## BaThAl (R-3m), (0001) surface
r2SCAN+rVV10 results
surface energy per unit area: 0.43 J/m2

## intermetallic ErPt5Ga2 (I4/mmm), (001) surface
DFT (r2SCAN) results
surface energy per unit area: 1.31 J/m2

## Ni10Pd5In5N3 (nickel palladium indium nitride) (P4/mmm), (115) surface, without spin polarization
DFT (r2SCAN) results
surface energy per unit area: 1.35 J/m2

## ReFeP (rhenium iron phosphide) (Pnma), (100) surface, without spin polarization
DFT (r2SCAN) results
surface energy per unit area: 2.97 J/m2

## Gd8AgGa7O24 (gadolinium silver gallium oxide) (P21/m), (10-1) surface
DFT (r2SCAN) results
surface energy per unit area: 1.35 J/m2

## Be3Cd2Se4S (P1), (2-10) surface
r2SCAN+rVV10 results
surface energy per unit area: 0.54 J/m2

## CdAg2SiTe2Se2 (C2), (100) surface
r2SCAN+rVV10 results
surface energy per unit area: 0.34 J/m2

## HfAlSi (hafnium aluminum silicide) (Cmcm), (151) surface
DFT (r2SCAN) results
surface energy per unit area: 1.48 J/m2

## WCoSi (Ama2), (011) surface, no spin
DFT (r2SCAN) results
surface energy per unit area: 2.91 J/m2

## Pd7BaClF15 (Pm), (111) surface
DFT (r2SCAN) results
remark: perhaps lowered by a distortion
surface energy per unit area: 0.58 J/m2

## CuBe2GaTe4 (copper beryllium gallium telluride) (I-42m), (110) surface
r2SCAN+rVV10 results
surface energy per unit area: 0.53 J/m2

## MnCaTeO6 (P312), (10-12) surface
r2SCAN+U results
remark: may be polar
surface energy per unit area: 1.17 J/m2

## intermetallic Rh5Bi8 (P-1), (10-1) surface
DFT (r2SCAN) results
surface energy per unit area: 0.62 J/m2

## Ag2ZrO3 (silver zirconium oxide) (C2/m), (110) surface
DFT (r2SCAN) results
surface energy per unit area: 0.70 J/m2

## intermetallic Na2Cd (P63/mmc), (10-13) surface
r2SCAN+rVV10 results
surface energy per unit area: 0.24 J/m2

## Ca4GeSe5 (P21/m), (001) surface
r2SCAN+rVV10 results
surface energy per unit area: 0.31 J/m2

## Nb3OsN (niobium osmium nitride) (Im-3), (310) surface
DFT (r2SCAN) results
surface energy per unit area: 2.28 J/m2

## Al3MoO6 (R32), (01-18) surface
r2SCAN+U results
surface energy per unit area: 1.75 J/m2

## Pa3O (protactinium oxide) (Immm), (021) surface
DFT (r2SCAN) results
surface energy per unit area: 1.62 J/m2

## Li2MgO2 (lithium magnesium oxide) (Ibca), (011) surface
DFT (r2SCAN) results
surface energy per unit area: 1.22 J/m2

## As2S3 (Ia-3), (321) surface
r2SCAN+rVV10 results
surface energy per unit area: 0.38 J/m2

## Cu2GaO4 (copper gallium oxide) (I41/amd), (110) surface
DFT (r2SCAN) results
surface energy per unit area: 1.04 J/m2

## Pd5Pb3 (Pmmn), (001) surface
DFT (r2SCAN) results
surface energy per unit area: 0.84 J/m2

## GeAs2O5 (P21), (102) surface
DFT (r2SCAN) results
remark: perhaps lowered by a distortion
surface energy per unit area: 0.08 J/m2

## YMg2Au (Cmcm), (112) surface
DFT (r2SCAN) results
surface energy per unit area: 1.02 J/m2

## Zn5Ga16Sn3Sb24 (P2), (012) surface
DFT (r2SCAN) results
surface energy per unit area: 0.62 J/m2

## intermetallic Mg2PtGa (P63/mmc), (10-11) surface
DFT (r2SCAN) results
surface energy per unit area: 1.22 J/m2

## CoRuP2 (cobalt ruthenium phosphide) (P21), (11-2) surface, without spin polarization
DFT (r2SCAN) results
surface energy per unit area: 1.74 J/m2

## Sn2O5S (P-421c), (110) surface
DFT (r2SCAN) results
surface energy per unit area: 0.23 J/m2

## intermetallic MnPtAu (Imm2), (013) surface
DFT (r2SCAN) results
surface energy per unit area: 1.34 J/m2

## DyAl3C3 (dysprosium aluminum carbide) (Pbca), (010) surface
r2SCAN+rVV10 results
surface energy per unit area: 1.90 J/m2

## Zr3Pt4As4 (zirconium platinum arsenide) (P-43m), (111) surface
DFT (r2SCAN) results
remark: may be polar
surface energy per unit area: 1.45 J/m2